GaN (P63mc) at a doping level of 1.2×10²¹ cm⁻³ (2.78% substitution of N by S), periodically doped with neutral impurities, r2SCAN cell parameters from before doping, excluding SOC by HSE06 on r2SCAN geometries (remark: not checked against measurements) → rms electron–defect scattering matrix element of the dopant multiplied by supercell volume Ω, for q = 0.61 Å⁻¹ at 1.21 eV from the conduction band edge 46 eV Å³